First-principles data

formula & space group & case & method & remark & surface energy per unit area [J/m2] & observed \\
\hline
LaAgPb & P63mc & (11-20) surface, 4.9 Å film & HISS+SOC & doubtful: it includes the strain energy of another functional's geometry & 0.9 & - \\
(110) cubic AlRhIrMg surface & F-43m, no. 216 & 4.3 Å film & GGA-PBEsol & - & 2.1 & - \\
(110) tetragonal Ag4YLa5 surface & P4/mmm, no. 123 & 10.6 Å film & HSE & doubtful: it includes the strain energy of another functional's geometry & 0.8 & - \\
(11-20) hexagonal AlTi4SiC2 surface & P-6m2, no. 187 & 7.6 Å film & GGA-PBEsol & - & 2.7 & - \\
(100) monoclinic Ru2V5 surface & C2/m, no. 12 & 13.9 Å film & HSE & doubtful: it includes the strain energy of another functional's geometry & 3.5 & - \\
(100) tetragonal In2Hg2Sr surface & I4/mmm, no. 139 & 6.9 Å film & r²SCAN & - & 0.7 & - \\
(11-20) hexagonal Sc2NS surface & P6_3/mmc, no. 194 & 6.6 Å film & PET-MAD-S 1.6 (machine-learned potential) & - & 1.7 & - \\
Au2Cu3 & R-3m & (0001) surface, 14.3 Å film & r²SCAN & - & 1.3 & Cu0.6Au0.4 (alloy): mean surface energy 0.93 J/m² (1123 K) \\
Co3Pt3Ni2 & Immm & (100) surface, 7.3 Å film & GGA-PBEsol & - & 2.6 & - \\
Ba4IrCuZn2 & P-6m2 & (11-20) surface, 8.9 Å film & GGA-PBEsol & - & 0.6 & - \\
(11-20) trigonal ordered In0.25Al0.75P0.5Sb0.5 surface & P3m1, no. 156 & 8.3 Å film & HISS+SOC & doubtful: it includes the strain energy of another functional's geometry & 0.6 & - \\
(100) distorted perovskite strontium hafnium sulfide surface & - & 14.1 Å film & rVV10 & doubtful: it includes the strain energy of another functional's geometry & 0.8 & - \\